* Li<sub>3</sub>Ru<sub>2</sub>IrAl<sub>6</sub> (P-3m1, No. 164), (10-11) slab: r2SCAN meta-GGA γ<sub>surf</sub> 1.34 J/m²
* InTe2 (I4/mcm): r2SCAN+rVV10 D<sub>calc</sub> 6.63 g/cc, formation energy ΔE<sub>cp</sub> relative to the most competing phases 234 meV per atom, energy of cohesion 2.67 eV atom⁻¹, N(E<sub>F</sub>) 0.74 per eV per atom
* KNi<sub>10</sub>Ge<sub>5</sub> (P4/m, No. 83): r2SCAN meta-GGA (remark: the magnetic order is undecided) magnetic moment per atom 0.04 μB per atom
* Fe<sub>9</sub>Co<sub>2</sub>Cu (P4/mmm, No. 123): r2SCAN meta-GGA largest atomic magnetic moment 2.96 μ_B, spontaneous magnetization 2.35 T, modulus of the electron spin polarization P(E<sub>F</sub>) 57 %, energetic preference for ferromagnetism over the lowest-lying alternative ordering 7 meV per magnetic atom